## Te-substituted AlSb (F-43m, 1.56% Te occupancy on the Sb site, 2.7×10²⁰ cm⁻³), periodic array of neutral dopants, at the undoped r2SCAN+rVV10 lattice, no spin-orbit coupling
TASK on r2SCAN geometries results
remark: the same calculation in HSE06 missed its lab check
optical mass m<sub>opt</sub> of the unperturbed host bands filled to the same electron concentration: 0.380 mₑ
bare plasma frequency ω<sub>p</sub> of the pristine host under rigid-band n-type doping to the same carrier density: 0.985 eV